First-principles data

1. SnGe (space group P63/mmc): PW91 (remark: doubtful: it includes the strain energy of another functional's geometry) structural energy difference relative to the I-4m2 form 37.79 meV/atom